DFT results

We ran DFT-HSE06 on cadmium zinc oxide (CdZnO₂) [P3m1] and found that its theoretical smallest direct band-gap energy Eg,dir is 1.51 eV, its density ρ is 6.20 g/cm^3 and its signed distance to the hull of all other phases (positive above) is 62 meV per atom.